1. metal-ferroelectric-metal stack of (001)-oriented P4mm KNbO3 and Ag(001) electrodes at zero bias, 17 cation planes thick, ending in NbO2, fcc Ag strained to fit the film, started as one domain, polarity named as it started, planes counted from the interface that the polarization points away from: r2SCAN+rVV10 (remark: not checked against measurements; the film split into two opposed domains, so its polarization and field are only means) out-of-plane polar offset Δz(cation–anion) at cation plane 1 0.24 Å, out-of-plane polar offset Δz(cation–anion) at cation plane 2 0.14 Å, out-of-plane polar offset Δz(cation–anion) at cation plane 3 0.20 Å, out-of-plane polar offset Δz(cation–anion) at cation plane 4 0.11 Å, out-of-plane polar offset Δz(cation–anion) at cation plane 5 0.16 Å, out-of-plane polar offset Δz(cation–anion) at cation plane 6 0.09 Å
2. (0001)-oriented wurtzite Al0.67Sc0.33N between shorted (111)-oriented rhodium electrodes, 8 cation planes thick, ordered alloy with zigzag chains of the rarer cation, fcc Rh strained to fit the film, abrupt single-domain model, polarized from bottom to top, with one N moved from the film's outermost layer into the electrode at the bottom interface, one per 83 Å², neutral cell, planes counted from the interface that the polarization points away from: r2SCAN+rVV10 (remark: not checked against measurements) out-of-plane polar offset Δz(cation–anion) at cation plane 1 0.43 Å, out-of-plane polar offset Δz(cation–anion) at cation plane 2 0.50 Å, out-of-plane polar offset Δz(cation–anion) at cation plane 3 0.51 Å, out-of-plane polar offset Δz(cation–anion) at cation plane 4 0.51 Å, out-of-plane polar offset Δz(cation–anion) at cation plane 5 0.51 Å, out-of-plane polar offset Δz(cation–anion) at cation plane 6 0.51 Å
3. ferroelectric orthorhombic (Pca2_1) Hf0.5Zr0.5O2(111) sandwiched between short-circuited Rh(111) electrodes, 6 cation planes thick, ordered alloy, fcc Rh strained to fit the film, abrupt single-domain model, polarization counted from cubic fluorite, with 1/2 F added for each outermost cation at its top interface, polarized toward the top interface, planes counted from the interface that the polarization points away from: r2SCAN+rVV10 (remark: not checked against measurements; the film became distorted at an interface) out-of-plane polar offset Δz(cation–anion) at cation plane 1 0.17 Å, out-of-plane polar offset Δz(cation–anion) at cation plane 2 0.20 Å, out-of-plane polar offset Δz(cation–anion) at cation plane 3 0.20 Å, out-of-plane polar offset Δz(cation–anion) at cation plane 4 0.20 Å, out-of-plane polar offset Δz(cation–anion) at cation plane 5 0.22 Å, out-of-plane polar offset Δz(cation–anion) at cation plane 6 0.26 Å
4. a shorted capacitor of wurtzite GaN (0001) between N-ended VN(111) electrodes, 8 cation planes thick, rock-salt VN strained to fit the film, abrupt single-domain model, planes counted from the interface that the polarization points away from: r2SCAN+rVV10 (remark: not checked against measurements; an electrode reconstructed) out-of-plane polar offset Δz(cation–anion) at cation plane 1 0.65 Å, out-of-plane polar offset Δz(cation–anion) at cation plane 2 0.64 Å, out-of-plane polar offset Δz(cation–anion) at cation plane 3 0.64 Å, out-of-plane polar offset Δz(cation–anion) at cation plane 4 0.64 Å, out-of-plane polar offset Δz(cation–anion) at cation plane 5 0.64 Å, out-of-plane polar offset Δz(cation–anion) at cation plane 6 0.64 Å
5. a shorted capacitor of wurtzite AlN (0001) between RuAl(110) electrodes, 8 cation planes thick, CsCl-type RuAl strained to fit the film, abrupt single-domain model, polarized from bottom to top, with one N vacancy in the outermost layer at the top interface, one per 83 Å², neutral cell, planes counted from the interface that the polarization points away from: r2SCAN+rVV10 (remark: not checked against measurements; the electrode is strained by up to 6.2%; an electrode reconstructed) out-of-plane polar offset Δz(cation–anion) at cation plane 1 0.57 Å, out-of-plane polar offset Δz(cation–anion) at cation plane 2 0.58 Å, out-of-plane polar offset Δz(cation–anion) at cation plane 3 0.58 Å, out-of-plane polar offset Δz(cation–anion) at cation plane 4 0.58 Å, out-of-plane polar offset Δz(cation–anion) at cation plane 5 0.58 Å, out-of-plane polar offset Δz(cation–anion) at cation plane 6 0.58 Å
6. metal-ferroelectric-metal stack of (001)-oriented P4mm KNbO3 and Ir(001) electrodes at zero bias, 16-cation-plane film with NbO2 bottom and KO top terminations, fcc Ir electrodes matched to the film in-plane lattice, sharp interfaces, single domain, P pointing to the top interface after spontaneously switching from the opposite state, planes counted from the bottom interface: r2SCAN+rVV10 (remark: not checked against measurements) out-of-plane polar offset Δz(cation–anion) at cation plane 1 0.02 Å, out-of-plane polar offset Δz(cation–anion) at cation plane 2 0.15 Å, out-of-plane polar offset Δz(cation–anion) at cation plane 3 0.14 Å, out-of-plane polar offset Δz(cation–anion) at cation plane 4 0.10 Å, out-of-plane polar offset Δz(cation–anion) at cation plane 5 0.15 Å, out-of-plane polar offset Δz(cation–anion) at cation plane 6 0.09 Å
7. a shorted capacitor of wurtzite Al0.67Sc0.33N (0001) between Ti-ended TiN(111) electrodes, 8 cation planes thick, ordered alloy with zigzag chains of the rarer cation, rock-salt TiN strained to fit the film, abrupt single-domain model, with Ta in place of the metal of the electrode's first plane at its top interface, polarized away from the top interface, planes counted from the interface that the polarization points away from: r2SCAN+rVV10 (remark: not checked against measurements; the electrode is strained by up to 5.6%; an electrode reconstructed) out-of-plane polar offset Δz(cation–anion) at cation plane 1 0.61 Å, out-of-plane polar offset Δz(cation–anion) at cation plane 2 0.52 Å, out-of-plane polar offset Δz(cation–anion) at cation plane 3 0.53 Å, out-of-plane polar offset Δz(cation–anion) at cation plane 4 0.54 Å, out-of-plane polar offset Δz(cation–anion) at cation plane 5 0.54 Å, out-of-plane polar offset Δz(cation–anion) at cation plane 6 0.54 Å
8. shorted metal-ferroelectric-metal structure of Pca2_1 Hf0.5Zr0.5O2(111) with Ru(0001) as top and bottom electrodes, 6 cation planes thick, ordered alloy, hcp Ru strained to fit the film, abrupt single-domain model, polarization counted from cubic fluorite, with W in place of the metal of the electrode's first plane at its top interface, polarized toward the top interface, planes counted from the interface that the polarization points away from: r2SCAN+rVV10 (remark: not checked against measurements; the film became distorted at an interface) out-of-plane polar offset Δz(cation–anion) at cation plane 1 0.12 Å, out-of-plane polar offset Δz(cation–anion) at cation plane 2 0.15 Å, out-of-plane polar offset Δz(cation–anion) at cation plane 3 0.14 Å, out-of-plane polar offset Δz(cation–anion) at cation plane 4 0.14 Å, out-of-plane polar offset Δz(cation–anion) at cation plane 5 0.14 Å, out-of-plane polar offset Δz(cation–anion) at cation plane 6 0.10 Å